PBE0-D3(BJ)/SMD//B3LYP-D4 predicts that water attack on cluster-modeled SiGe (Si(SiH3)2(OH)-GeH3) with Si-Ge bond rupture in aqueous solution (direct pathway with no adduct intermediate, in pure water, 3 extra water molecules treated explicitly) (remark: this method missed its lab check; the change with temperature is unreliable; ωB97M-V's barriers for Ge and SiGe are far above those from measured etch rates) has a decadic logarithm of the Eyring–Polanyi rate per bond in s⁻¹ at 80 °C in neat water of 0.7 and a decadic logarithm of the Eyring–Polanyi rate per bond in s⁻¹ at 160 °C in neat water of 1.5.

ωB97M-V/C-PCM//B3LYP-D4 gives the aqueous acid etch step on an oxidized Sn nitride surface (cluster Sn(OH)3-NHSn(OH)3, Sn-N bond hydrolyzed with H3O⁺) (hydrolysis reaction, 3 additional explicit waters, etchant concentration 1 mol/L) (remark: this method missed its lab check; the change with temperature is unreliable; rough, as its top isn't a saddle; the metal has fewer neighbors than in many solids, so may react far more easily than its film; the metal may hold too few waters; ωB97M-V's barriers on metals are below measured ones; forms with a further bridge, which can be much lower, were left out) a log₁₀(k_TST/s⁻¹) per bond (80 °C, [etchant] = 1 M) of 5.1 and a log₁₀(k_TST/s⁻¹) per bond (160 °C, [etchant] = 1 M) of 6.6.

DLPNO-CCSD(T)/CBS//B3LYP-D4 plus ωB97M-V/SMD solvation gives acid hydrolysis of the In–P bond in the InP cluster model In(OH)2(H2O)-PH2 by aqueous H3O⁺ (hydrolysis reaction, 3 additional explicit waters, etchant concentration 1 mol/L) (remark: this method missed its lab check; the change with temperature is unreliable; the metal has fewer neighbors than in many solids, so may react far more easily than its film; the metal may hold too few waters; ωB97M-V's barriers on metals are below measured ones) a log₁₀(k_TST/s⁻¹) per bond (80 °C, [etchant] = 1 M) of -1.7 and a log₁₀(k_TST/s⁻¹) per bond (160 °C, [etchant] = 1 M) of 0.9.

PBE0-D3(BJ)/SMD//B3LYP-D4 predicts that the breaking of the Si-N bond by F⁻(aq) in silicon nitride modeled as the cluster SiF3-NHSiH3 (1 further explicit water, etchant at 1 mol/L, associative path) (remark: this method missed its lab check; the change with temperature is unreliable; another path, with a much lower barrier, may be taken instead; with so few waters the separated reactants lie too high, so the etchant seems too reactive; ωB97M-V's Si-N barriers are far below those from measured etch rates) has a log₁₀(k_TST/s⁻¹) per bond (80 °C, [etchant] = 1 M) of 2.7.

r²SCAN-D4/SMD//B3LYP-D4 gives aqueous Si-O scission with HF as the etching species (Si(OH)2F-OSiH3 cluster for SiO2) (no further explicit waters, etchant at 1 mol/L, associative path) (remark: this method missed its lab check; the change with temperature is unreliable) a log₁₀(k_TST/s⁻¹) per bond (80 °C, [etchant] = 1 M) of -0.5.

DLPNO-CCSD(T)/CBS//B3LYP-D4 plus ωB97M-V/SMD solvation predicts that HF-induced Si–H bond breaking in the SiGe model cluster SiH2(GeH3)–H in water (1 M etchant, 3 more waters treated explicitly, associative channel) (remark: this method missed its lab check; the change with temperature is unreliable) has a log₁₀(k_TST/s⁻¹) per bond (80 °C, [etchant] = 1 M) of -2.2.

PBE0-D3(BJ)/SMD//B3LYP-D4 predicts that the Zr-O cleavage reaction in the wet etch of Zr silicate by aqueous OH⁻ (model cluster Zr(OH)3-OSi(OH)3) (hydrolysis reaction, 3 additional explicit waters, etchant concentration 1 mol/L) (remark: this method missed its lab check; the change with temperature is unreliable; the metal has fewer neighbors than in many solids, so may react far more easily than its film; the metal may hold too few waters; ωB97M-V's barriers on metals are below measured ones; forms with a further bridge, which can be much lower, were left out) has a log₁₀(k_TST/s⁻¹) per bond (80 °C, [etchant] = 1 M) of 6.8.

PBE0-D3(BJ)/SMD//B3LYP-D4 predicts that the aqueous cleavage of the Si-N bond of Si(NH2)3-NH2 (a cluster model of silicon nitride) by NH2OH (by its O) (1 M etchant, 3 more waters treated explicitly, associative channel) (remark: this method missed its lab check; the change with temperature is unreliable; ωB97M-V's Si-N barriers are far below those from measured etch rates) has a log₁₀(k_TST/s⁻¹) per bond (80 °C, [etchant] = 1 M) of 2.5.

r²SCAN-D4/SMD//B3LYP-D4 predicts that the cleavage of the Ge–Ge bond in Ge(GeH3)(OH)2-GeH3 (Ge cluster model) by H3PO4 in aqueous solution (1 M etchant, 3 more waters treated explicitly, associative channel) (remark: this method missed its lab check; the change with temperature is unreliable; ωB97M-V's barriers for Ge and SiGe are far above those from measured etch rates) has a log₁₀(k_TST/s⁻¹) per bond (80 °C, [etchant] = 1 M) of -8.2 and a log₁₀(k_TST/s⁻¹) per bond (160 °C, [etchant] = 1 M) of -6.6.

LC-ωPBE-D3(BJ)/SMD//B3LYP-D4 predicts that aqueous Si-N scission with H3PO4 as the etching species (Si(OH)3-NHBH2 cluster for SiBN) (3 extra explicit H2O, [etchant] = 1 M, direct route, no adduct) (remark: this method missed its lab check; the change with temperature is unreliable; ωB97M-V's Si-N barriers are far below those from measured etch rates) has a log₁₀(k_TST/s⁻¹) per bond (80 °C, [etchant] = 1 M) of -4.0 and a log₁₀(k_TST/s⁻¹) per bond (160 °C, [etchant] = 1 M) of -2.7.

ωB97M-V/C-PCM//B3LYP-D4 gives aqueous-phase scission of the germanium–silicon bond in Ge(SiH3)3-SiH3 (a molecular model for SiGe) by the HF2⁻ ion (3 extra explicit H2O, [etchant] = 1 M, direct route, no adduct) (remark: this method missed its lab check; the change with temperature is unreliable; ωB97M-V's barriers for Ge and SiGe are far above those from measured etch rates) a log₁₀(k_TST/s⁻¹) per bond (80 °C, [etchant] = 1 M) of -15.9.

r²SCAN-D4/SMD//B3LYP-D4 gives the cleavage of the Si–C bond in SiF3-CH(SiH3)2 (model cluster for SiC or SiCO) by aqueous OH⁻ (1 M etchant, 3 more waters treated explicitly, associative channel) (remark: this method missed its lab check; the change with temperature is unreliable) a log₁₀(k_TST/s⁻¹) per bond (80 °C, [etchant] = 1 M) of -3.9.